DFT results

[r2SCAN+rVV10] MgHg3S4 (P-43m): mean electron mass = 0.12 electron masses
[r2SCAN+U] TlNiCl₃ (P6₃/mmc): mean electron mass = 3.20 electron masses